Calculated properties

Formula & Case & Theory & Remark & Result \\
\hline
adsorbate-free Mo(110) & reaction C5H5* + H* → CpH (ligand's removal by adsorbed hydrogen; following CpH → C5H5* + H*), surface cell area 1.12 nm² & r2SCAN+rVV10 & not checked against measurements & reaction energy including product desorption 3.57 eV; reaction energy to the adsorbed products, before desorption 0.80 eV; energy required to desorb the gaseous product 2.77 eV \\
the reaction CH3NC(CH3)NCH* → CH3NC(CH3)NC* + H* on Ru(10-15) & - & r2SCAN+rVV10//rev-vdW-DF2 & not checked against measurements & surface reaction energy ΔE, each adsorbate in its own cell -0.55 eV \\